Computed values

zincblende gallium(III) antimonide (F-43m), substitutional F impurity at the Sb site (F_Sb), charge state 0, off-center F resembling a vacancy-interstitial pair, defect density 1e20 cm⁻³ by r2SCAN + T-matrix and Boltzmann transport (remark: this method missed its lab check) => phonon thermal conductivity at 200 K 16.1 W/(m·K), phonon thermal conductivity at 400 K 10.4 W/(m·K), phonon thermal conductivity at 600 K 7.86 W/(m·K)
clean (110) facet of Mo, reaction [C4H9S]* + InMe3 → Me* + [C4H9S]InMe2* (InMe3 = trimethylindium) at a full inhibitor layer of butanethiol (bound by BuSH → C4H9S* + ½ H2; 5.9 per nm²), less one molecule per cell,, 1.54 nm² supercell by optB88-vdW//r2SCAN+rVV10 (remark: not checked against measurements; from a constrained structure, not a true saddle) => E_TS relative to the separated reactants -0.34 eV
niobium trialuminide (I4/mmm), migration of a lattice Al atom into a neighboring V_Al site, D0_22 phase, 2.88 Å hop of Al from Wyckoff position 2b to Wyckoff position 4d, jump vector (-0.5, 0, -0.25) in fractional coordinates by RPBE + a wind-force scattering model (remark: the same calculation in r2SCAN missed its lab check; the scattering model may not suit this case; may be far off, as the crystal has few carriers; the calculated sign isn't robust; its sign is often wrong in transition metals) => electron-wind coefficient K = Z*_wind ρ for current along the jump (negative for a push along the electron flow) -28 μΩ·cm
Zn on Sn's site in free-standing monolayer SnS (puckered) by dielectric-dependent range-separated hybrid r2SCAN (remark: the defect holds the carrier little better than the perfect sheet does; one charge is never the lowest in HSE06 (negative U); a charge is only barely stable; such values missed their lab check) => E(0/−) - E_VBM 2.63 eV, E_CBM - E(0/−) 0.45 eV, (0/-1) charge transition level relative to the vacuum level -3.04 eV, E(−/2−) - E_VBM 2.63 eV, E_CBM - E(−/2−) 0.45 eV, (-1/-2) charge transition level relative to the vacuum level -3.04 eV
Ge(001)-(2×1):H surface, apart from the reacting sites, reaction GeH4(g) → GeH3* + H* (dissociative adsorption; GeH3 goes to the Ge atom and H to the Sn atom) at the two atoms of one dimer (bare Ge and bare Sn), 2.56 nm² surface cell by transition-state theory on rev-vdW-DF2//r2SCAN+rVV10 (remark: r2SCAN+rVV10 missed its lab check on barriers) => common logarithm of the barrier-crossing frequency per free site, in s⁻¹, from the gas at 1 Torr and 300 °C -3.2, common logarithm of the barrier-crossing frequency per free site, in s⁻¹, from the gas at 1 Torr and 400 °C -2.2, common logarithm of the barrier-crossing frequency per free site, in s⁻¹, from the gas at 1 Torr and 500 °C -1.5, log10 of the rate constant in s⁻¹ from the adsorbed state at 300 °C 4.2, log10 of the rate constant in s⁻¹ from the adsorbed state at 400 °C 5.4, log10 of the rate constant in s⁻¹ from the adsorbed state at 500 °C 6.3
bare TiN(100) surface, reaction Mo(PhEt)2 → C16H19Mo* + H* (by C-H scission, on the surface's metal atoms; Mo(PhEt)2 = bis(ethylbenzene)molybdenum) at a full inhibitor layer of butylphosphonic acid (bound by BuPO3H2 → PC4H10O3* + ½ H2; 5.6 per nm²), less one molecule per cell,, 1.78 nm² supercell, gas pressure 10 Pa by transition-state theory on r2SCAN+rVV10 (remark: not checked against measurements; from a constrained structure, not a true saddle; its electronic state is in doubt; the final products' energy is unknown; with estimated vibrations) => log10 of the site-normalized net reaction rate in s⁻¹ at 150 °C, with competing channels neglected -32.9, log10 of the site-normalized net reaction rate in s⁻¹ at 250 °C, with competing channels neglected -27.0, log10 of the site-normalized net reaction rate in s⁻¹ at 350 °C, with competing channels neglected -22.9
the gas-phase dissociative ionization e⁻ + NiCl2(NMe3) → NiCl2 + NMe3⁺ + 2 e⁻ by ωB97M-V//ωB97X-D3(BJ) (remark: not checked against measurements) => thermochemical threshold at 0 K 9.11 eV
reaction Ru(cymene)(tmm)* + O* → Ru(cyclo[C(C(CH3)2)CHCHC(CH3)CHCH])(tmm)* + OH* on Ru(0001), cymene: p-cymene, tmm: trimethylenemethane by rev-vdW-DF2 (remark: this method missed its lab check; only an estimate, as no saddle converged) => activation barrier with respect to the separately adsorbed reactants 1.37 eV